DFT-LDA predicts that Ce2RuFeSi2 (P-4m2) has a net spin moment of 0.03 μB/atom.